Calculated properties

GeSiC (Cm), neutral missing Si atom (next to 1 C), pure-element reservoirs, 36-atom supercell
functional: MACE-MPA-0 (machine-learned potential)
remark: doubtful: it relaxed to a cell whose proportions differ from the given one's by over 8%
E_form: 0.7 eV

YMoN3 (Pmc21)
functional: mTASK
electron effective mass m*: 1.66 m_e

MnFeSi2 (P4/mmm), neutral missing Fe atom, pure-element reservoirs, 32-atom supercell
functional: PBEsol
E_form: 2.0 eV

SnSi3CGe3 (Pmm2), N replacing C, site fraction 1/4
functional: r2SCAN
ΔE_sub: -1.5 eV

Li2RaSnSe4 (I-42m)
functional: HSE06
computed E_gap: 2.7 eV

SrAgP (P63/mmc), Ca replacing Sr, site fraction 1/18
functional: r2SCAN
ΔE_sub: 0.2 eV

MnAgIn2Se4 (I-42m), P substituting for Se, 1 in 16
functional: r2SCAN+rVV10
N(E) within ~0.4 eV of EF: 0.255 states/eV per atom
degree of spin polarisation around EF: -31.10 %
total magnetic moment per cell: 18.85 μB
largest on-site spin moment: 4.389 μB

Al4NP3 (Amm2), Zn replacing Al (next to 4 P), site fraction 1/24
functional: PET-MAD-S 1.6 (machine-learned potential)
ΔE_sub: 1.3 eV

SnGa4S7 (Pc), Cl replacing S (site 4 of 7), site fraction 1/14
functional: PBEsol
ΔE_sub: 1.2 eV

CaCu4Zn2 (I4/mmm)
functional: r2SCAN
cell length a: 6.414 Å
c: 4.987 Å
calculated density: 6.880 g/cc
mean NN distance: 2.507 Å
average nearest-neighbor distance around Cu (CN = 11): 2.706 Å

CaBiSbO4 (Cm)
functional: PBEsol
polycrystalline shear modulus in the Voigt-Reuss-Hill approximation: 26.88 GPa
E_Hill: 68.03 GPa
maximum phonon frequency at Γ (simulation cell): 526.3 cm^-1
energy relative to the composition-weighted average of CaBi2O4 and CaSb2O4 in their C2/m forms: 5.834 meV/atom
νH: 0.266
polycrystalline longitudinal sound velocity: 3.665 km s⁻¹

BaScTe3 (P-1), Y substituting for Sc, 1 in 6
functional: r2SCAN
remark: doubtful: it includes the strain energy of another functional's geometry
ΔE_sub: -0.7 eV

NpIr2Si2 (P4/nmm), neutral missing Ir atom (5-fold site), 40-atom supercell
functional: PBEsol
remark: not the ground state
N(E) within ~0.4 eV of EF: 1.654 states/eV per atom
degree of spin polarisation around EF: 67.44 %
total magnetic moment per cell: 28.1 μB
largest on-site spin moment: 3.354 μB

Sc4InGaN2 (P-6m2), (11-20) surface plane, 6.4-Å-thick slab
functional: SevenNet-l3i5 (machine-learned potential)
surface energy σ: 0.9 J m-2

Sr3Ni3Ga4 (R3m), (11-20) surface, 15.4 Å film
functional: r2SCAN
work function Φ: 2.9 eV

Gd3InO6 (R-3), Zn replacing In (site 2 of 2), site fraction 1/4
functional: PBEsol
cell length a: 9.558 Å
c: 11.13 Å
average distance from the dopant site to its 6 nearest neighbors: 2.192 Å
volumetric strain based on volume per atom: -0.989 %